{"compound": "Ta2NbCN2", "space_group": "P3m1", "system": "P substituting for N (next to 6 Ta), 1 in 8", "method": "MS-PBEl", "substitution energy E_sub [eV]": 2.43}
{"compound": "YScSe2", "space_group": "P4/mmm, No. 123", "system": "Te dopant on a Se site (next to 2 Sc and 4 Y), 1 of 16 replaced", "method": "LDA", "remark": "doubtful: it includes the strain energy of another functional's geometry", "substitution energy E_sub [eV]": 1.37}
{"compound": "MgAu5As", "space_group": "P4/mmm, No. 123", "system": "Zn dopant on an Au site (10-fold site), 1 of 20 replaced", "method": "PET-OMat-S (machine-learned potential)", "substitution energy E_sub [eV]": -0.10}
{"compound": "Pd2Au7", "space_group": "P-31m, No. 162", "system": "Ag dopant on an Au site (next to 6 Au and 6 Pd), 1 of 21 replaced", "method": "PET-OMat-S (machine-learned potential)", "substitution energy E_sub [eV]": 0.00}
{"compound": "HfTiAl4", "space_group": "F-43m", "system": "Pb substituting for Al, 1 in 32", "method": "LDA", "remark": "doubtful: it includes the strain energy of another functional's geometry", "substitution energy E_sub [eV]": 2.25}
{"compound": "PtPd5As", "space_group": "P4/mmm, No. 123", "system": "Ga dopant on an As site, 1 of 4 replaced", "method": "optB86b-vdW", "remark": "doubtful: it includes the strain energy of another functional's geometry", "substitution energy E_sub [eV]": -0.34}
{"compound": "hafnium triselenide", "space_group": "P2_1/m, No. 11", "system": "Lu dopant on a Hf site, 1 of 8 replaced", "method": "vdW-DF-cx", "remark": "doubtful: it includes the strain energy of another functional's geometry", "substitution energy E_sub [eV]": 0.04}
{"compound": "PdSn4", "space_group": "C2/m, No. 12", "system": "Au dopant on a Pd site, 1 of 6 replaced", "method": "PET-OMat-S (machine-learned potential)", "substitution energy E_sub [eV]": 0.72}
{"compound": "Ag2CdSnTe4", "space_group": "I-42m, No. 121", "system": "Sb dopant on a Te site, 1 of 16 replaced", "method": "r²SCAN", "substitution energy E_sub [eV]": 0.97}
{"compound": "MgIrCoAl", "space_group": "F-43m, No. 216", "system": "Zn dopant on a Co site, 1 of 8 replaced", "method": "optB86b-vdW", "remark": "doubtful: it includes the strain energy of another functional's geometry", "substitution energy E_sub [eV]": -0.01}
{"compound": "Ir2Zn2Ga", "space_group": "P4/mbm, No. 127", "system": "In dopant on a Zn site, 1 of 12 replaced", "method": "PET-OMAD-S (machine-learned potential)", "substitution energy E_sub [eV]": 0.06}
{"compound": "TiTaIr2", "space_group": "P4/mmm, No. 123", "system": "Mo dopant on a Ta site, 1 of 8 replaced", "method": "LDA", "remark": "doubtful: it includes the strain energy of another functional's geometry", "substitution energy E_sub [eV]": 0.69}